Calculated properties

| Crystal | Case | Method | Remark | Principal ¹¹⁹Sn hyperfine coupling constant of smallest magnitude [MHz] | Intermediate-magnitude principal component of the tin-119 hyperfine interaction [MHz] | Largest-magnitude principal value of the ¹¹⁹Sn hyperfine tensor [MHz] |
|---|---|---|---|---|---|---|
| rutile SnO2 | Zn(Sn)-N(O) pair, charge -2, spin 1/2, about C2v symmetry, nucleus: Sn with 6 O at 2.02 to 2.07 Å, 4.72 Å from the atom with the most spin | HSE | the isotropic part lacks core polarization | 40.6 | 40.8 | 43.2 |